First-principles data

Formula	System	Functional	Shortest nonbonded H···Ru distance between adsorbate H and surface Ru [Å]	Largest Δr(Si–Si) upon adsorption [Å]	Largest change in Si-H bond length on adsorption [Å]
Si$_{2}$H$_{6}$ on 1 ML fcc-site H preadsorbed on Ru(0001)	coverage 0.99 × 10¹⁴ cm⁻², molecular state	r²SCAN+rVV10	3.38	0.017	0.001